{"compound": "gas-phase dissociative ionization e⁻ + Ga(allyl)Me2 → Ga(allyl)Me + CH3⁺ + 2 e⁻", "method": "PBE0-D3(BJ)//ωB97X-D3(BJ)", "remark": "not checked against measurements", "minimum energy thermochemically required for the reaction at 0 K [eV]": 13.06}
{"compound": "Zr₅Al₄", "space_group": "#193", "system": "r2SCAN-optimized geometry", "method": "r²SCAN + Boltzmann transport with a constant mean free path", "remark": "this method missed its lab check; so anisotropic that a polycrystal's value can lie far from the mean", "normal Hall coefficient at 295 K (low field along a, negative for n-type conduction) [×10⁻¹⁰ m³/C]": -0.818, "normal Hall coefficient at 295 K in a weak magnetic field parallel to c (negative for n-type conduction) [×10⁻¹⁰ m³/C]": 12.2, "orientationally averaged weak-field ordinary Hall coefficient at 295 K [×10⁻¹⁰ m³/C]": 3.52}
{"compound": "elementary step SiBr₃CH₃* + * → SiBr₂CH₃* + Br* on W(110)", "method": "rev-vdW-DF2", "stretched Si-Br bond length in the TS geometry (bond breaking) [Å]": 2.48, "ν‡ (magnitude of the imaginary frequency, fixed slab) [cm^-1]": 113, "transition-state net Bader charge of the adsorbate [e]": -0.37, "E_ZPE(TS) − E_ZPE(IS) [eV]": -0.03}
{"compound": "ferroelectric LiNbO3", "space_group": "R3c", "system": "interstitial Na, in the growth that favours it most, with chemical potentials relative to the elements of -1.46 eV for Na", "method": "r²SCAN with HSE06 band edges", "remark": "a lower state may be missing; the guest may have taken a host atom's site; not checked against measurements", "charge-state +1 formation energy (EF at the VB maximum) [eV]": -2.76, "defect formation enthalpy with the Fermi energy at midgap [eV]": -0.24}